{"compound": "HgRhF6", "space_group": "R-3", "method": "HISS", "maximum local spin moment [μB]": 0.722}
{"compound": "CoFBr", "space_group": "P2_1/m", "method": "BEEF-vdW", "maximum local spin moment [μB]": 2.594}
{"compound": "Hg2CuTi-type Ti2CoGa", "method": "hybrid DFT (HSE06)", "remark": "doubtful", "maximum local spin moment [μB]": 1.509}
{"compound": "CuNiO2", "space_group": "C2/m", "system": "+0.5% biaxial strain in the (001) plane", "method": "DFT (r2SCAN)", "remark": "doubtful", "maximum local spin moment [μB]": 1.559, "E_strained − E_unstrained [meV per atom]": 0.435, "average in-plane stress (tensile positive) [GPa]": 1.452}